Computed values

Compound & Space group & System & experimental value & Method & Remark & Result \\
\hline
Sn2TeO5 & P-421c & - & - & SevenNet-0 (machine-learned potential) & - & mean atomic volume 17.9 Å³ per atom \\
tetragonal HfNbRuNi & P4mm, No. 99 & - & - & r2SCAN & - & average Fermi velocity 3.198 10⁵ m/s \\
tetragonal Ti₄NbN₄ & I4/m, No. 87 & - & - & MACE-MPA-0 (machine-learned potential) & - & compression modulus 244 GPa \\
Ta6AlGa & Amm2 & - & - & r2SCAN & - & power reflection coefficient at 589 nm 55.75 %; optical constant n at 589 nm 3.578; optical constant n at 193 nm 1.690 \\
orthorhombic Sc₂Pt₃Pd₃ & Pmmm, No. 47 & - & - & r2SCAN & doubtful: two programs disagree under PBEsol & optical constant n at 193 nm 1.092 \\
tetragonal Ni₂C & P4₂/mnm, No. 136 & - & - & PBEsol & - & calculated bandgap energy 0.00 eV \\
monoclinic Au₈Zn₂Mg & C2/m, No. 12 & - & - & LDA & doubtful: it includes the strain energy of another functional's geometry & E_form -0.26 eV atom⁻¹ \\
UBiTe & P4/nmm & +1% biaxial strain in the (001) plane & - & r2SCAN & - & mean atomic volume 31.6 Å³ per atom \\
tetragonal BeHgGeSe₄ & I4̄, No. 82 & - & - & PBEsol & - & compression modulus 43 GPa \\
monoclinic Sr₂YBiO₂Te₃ & Cm, No. 8 & +2.4% biaxial strain in the (001) plane & - & PET-MAD-S 1.6 (machine-learned potential) & - & strain energy 6.237 meV/atom; mean in-plane stress (negative in compression) 1.406 GPa \\
trigonal ordered SnS₁.₅Te₀.₅ & P3m1, No. 156 & - & - & rVV10 & - & mean atomic volume 25.9 Å³ per atom \\
ZrPtSi & Pnma & -1% uniaxial strain along [001] & - & PBEsol & - & calculated bandgap energy 0.00 eV \\
FeNi4 & I4/m & - & - & PBEsol & - & mean atomic volume 10.5 Å³ per atom \\
rhombohedral stannic selenide (SnSe₂) & R3̄m, No. 166 & - & SnSe2 (trigonal, P-3m1): density = 6.01 g/cm³ & HSE06+D3 & - & a 3.812 Å; unit-cell parameter c 19.45 Å; ρ 5.631 g/cm³; average distance from each atom to its closest neighbor 2.698 Å; minimum first-shell distance around Se 2.698 Å; longest Se bond length in the first coordination shell 2.698 Å \\
trigonal Mg₃Cd₃S₄Se₂ & P3m1, No. 156 & - & - & HSE06 & - & calculated bandgap energy 2.36 eV \\
orthorhombic PtCo₄Ni₃ & Pmm2, No. 25 & +2% biaxial strain in the (010) plane, other dimensions held & - & PBEsol & - & DOS near EF (about ±0.2 eV) 1.201 states/eV per atom; spin polarization around the Fermi energy -71.77 %; maximum spin magnetic moment on a single atom 1.795 Bohr magnetons; strain energy 13.97 meV/atom; mean in-plane stress (negative in compression) 9.398 GPa \\